Measurements on Ag (Fm-3m) find a bulk modulus of 100.7 GPa (fcc). cubic silver (Ag) [Fm-3m, #225] was studied in PET-OMAD-S (machine-learned potential), where its B0 equals 112 GPa.